We ran optB88-vdW//rev-vdW-DF2 on H2* dissociation to 2 H* on Mo(110) pre-covered with 6.2 I atoms/nm² (simulation cell of 1.12 nm² in the surface plane) (remark: not checked against measurements) and found that its Δ_rE for separately adsorbed species is -0.98 eV.
We ran r²SCAN+rVV10 on the reaction O-H* + MgCp2 → O-Mg(C5H5)* + CpH (first ligand exchange) on hydroxylated wurtzite-structure ZnO(10-10) slab with 3.0 on-top OH, 3.0 bridging OH and 3.0 H2O per nm² (1.34 nm² slab cell) (remark: not checked against measurements) and found that its energy of reaction from isolated reactants to isolated products, at the best site identified is -1.30 eV.
We ran rev-vdW-DF2 on PF2O* → PFO* + F* on Rh(100) (remark: not checked against measurements) and found that its Δ_rE for separately adsorbed species is 0.08 eV.
We ran RPBE//rev-vdW-DF2 on the reaction N2H4* → 2 NH2* on Ir(111) precovered with 2.5 Me-amd per nm² (1.61 nm² cell, Me-amd: N,N'-dimethylacetamidinate) (remark: not checked against measurements) and found that its Δ_rE for separately adsorbed species is -1.08 eV.
We ran RPBE//rev-vdW-DF2 on the surface reaction SiH3Cl(ads) → SiH3(ads) + Cl(ads) on Co/Si-terminated CoSi(100) initially covered with CH2CHCH2 at 3.4 per nm² (simulation cell of 1.17 nm² in the surface plane) (remark: not checked against measurements; the layer rearranges into a higher form than its reference, and a lower one may exist; it may split as it lands) and found that its Δ_rE for separately adsorbed species is -0.27 eV.
When the surface dissociation step AlH3F* + * → AlH2F* + H* on Al/Ru-terminated RuAl(110) is calculated with rev-vdW-DF2 (remark: this method puts whole depositions too far uphill), the Δ_rE for separately adsorbed species is -0.95 eV.
We ran optB88-vdW//rev-vdW-DF2 on the surface reaction CHC* → C2* + H* over θ-CuAl2(101) (Al/Cu termination) (remark: not checked against measurements; the surface itself rearranges) and found that its Δ_rE for separately adsorbed species is 0.47 eV.
We ran RPBE//rev-vdW-DF2 on the surface step Ti(C6H6)(ads) → Ti(ads) + C6H6(ads) on Ti5Si3(0001) with mixed Si/Ti termination (remark: this method puts whole depositions too far uphill; the program warned about an electronic state) and found that its Δ_rE for separately adsorbed species is 0.44 eV.
We ran r²SCAN+rVV10//rev-vdW-DF2 on the surface reaction cyclo[C(CH3)N(CH3)SiHN(CH3)](ads) → cyclo[C(CH3)N(CH3)SiN(CH3)](ads) + H(ads) on Ni(111) (remark: not checked against measurements) and found that its Δ_rE for separately adsorbed species is -0.51 eV.
When CH2CCH* dissociation to CH2* + CHC* on NiAl(100)-Al is calculated with rev-vdW-DF2 (remark: not checked against measurements), the Δ_rE for separately adsorbed species is 0.27 eV.
When the etch step (*Ge)GeH3 + *Ge-H → *Ge + *Ge + GeH4(g) (GeH4 leaving, with a neighbour's H; once the site has reacted with 2 H2) on (100)-oriented Si0.5Ge0.5 with a 2×1 surface whose dimer atoms each carry one H (periodic slab with a lateral area of 1.22 nm²) is calculated with RPBE//r²SCAN+rVV10 (remark: not checked against measurements; may include the relief of strain in an etched pit; one random arrangement of the alloy), the E(adsorbed products) − E(reactants), before desorption is 0.56 eV.
We ran RPBE//r²SCAN+rVV10 on the etch step F2(g) → 2 F (each on 2 Zr), with the surface's Zr-O and O-O formed, and Zr-O parted (F2 breaking its F-F bond) on clean (001)-oriented slab of monoclinic ZrO2 (lateral cell area of 1.07 nm²) (remark: not checked against measurements; other bonds change too; the surface is metastable, as it has a lower form) and found that its reaction energy relative to the separated reactants is -4.81 eV.
We ran rev-vdW-DF2 on the surface dissociation step HfNF3* + * → HfNF2* + F* on Hf/N-terminated HfN(100) (remark: this method puts whole depositions too far uphill) and found that its Δ_rE for separately adsorbed species is 0.61 eV.
We ran RPBE//rev-vdW-DF2 on the reaction Zr(C2H5)F3* → ZrF3* + C2H5* on Al-terminated D023-ZrAl3(110) (remark: this method puts whole depositions too far uphill) and found that its Δ_rE for separately adsorbed species is 0.19 eV.
When SiF3CH3* → CH3* + SiF3* on the Ni/Si-terminated NiSi(010) surface (b < a < c) is calculated with r²SCAN+rVV10//rev-vdW-DF2 (remark: not checked against measurements), the Δ_rE for separately adsorbed species is -0.86 eV.
When the reaction CH3CCH* → CH2CCH* + H* on Al-terminated Ni2Al3(10-11) is calculated with RPBE//rev-vdW-DF2 (remark: not checked against measurements), the Δ_rE for separately adsorbed species is -0.04 eV.
We ran optB88-vdW//rev-vdW-DF2 on the CH3OH* → CH2OH* + H* step on the (10-15) facet of Ru precovered with 0.6 p-cymene per nm² (1.69 nm² cell, cymene: p-cymene) (remark: not checked against measurements; the search may have missed a lower arrangement of the layer) and found that its Δ_rE for separately adsorbed species is -0.51 eV.
When the formation of Ta(NH2)I2* and HI* from Ta(NH2)I3* and H* on the nitrogen-terminated (10-11) facet of ε-TaN is calculated with RPBE//rev-vdW-DF2 (remark: this method puts whole depositions too far uphill), the Δ_rE for separately adsorbed species is 1.67 eV.
We ran r²SCAN+rVV10//rev-vdW-DF2 on CO2(ads) → CO(ads) + O(ads) on clean Si-terminated ZrSi2(021), axes c < a < b (remark: not checked against measurements) and found that its Δ_rE for separately adsorbed species is -1.06 eV.
When dissociation of adsorbed SiH3CH3 into adsorbed SiH2CH3 and adsorbed H on Ni-terminated δ-Ni2Si(100), axes ordered b < a < c, at a CO precoverage of 5.7 nm⁻² (simulation cell of 1.05 nm² in the surface plane) is calculated with rev-vdW-DF2 (remark: not checked against measurements; the layer rearranges into a higher form than its reference, and a lower one may exist), the Δ_rE for separately adsorbed species is 0.04 eV.
We ran r²SCAN+rVV10//rev-vdW-DF2 on the dissociation of SiCl3N(C(CH3)(NCH3))(CH3)* into Me-amd* and SiCl3* on Co/Si-terminated CoSi2(110) (Me-amd: N,N'-dimethylacetamidinate) (remark: not checked against measurements; a lower, chelated state may have been missed) and found that its Δ_rE for separately adsorbed species is -1.62 eV.
When SiHF3* dissociation to SiHF2* and F* on Mo/Si-terminated t-MoSi2(110) is calculated with rev-vdW-DF2 (remark: not checked against measurements), the Δ_rE for separately adsorbed species is 0.48 eV.
When the reaction SiH2I2* → SiHI2* + H* on Si-terminated tetragonal WSi2(112) precovered with 4.8 CH3 per nm² (1.24 nm² cell) is calculated with RPBE//rev-vdW-DF2 (remark: not checked against measurements; the surface itself rearranges; the layer rearranges into a higher form than its reference, and a lower one may exist), the Δ_rE for separately adsorbed species is 1.22 eV.
We ran r²SCAN+rVV10 on the reaction Ca-O + H2 → Ca-H + H-O of one molecule with one Ca-O bond in amorphous CaMgSi2O6 network (typical-bond average, N = 3) (remark: this method missed its lab check on reaction energies; a learned potential made the glass; the search is unsure in glasses with a metal; many such bonds gave no path; at some sites the attacked bond doesn't fully break; at some sites it includes a lasting rearrangement of the glass) and found that its overall reaction energy from the free gas molecule and guest-free glass to the product (negative if downhill) is 2.17 eV.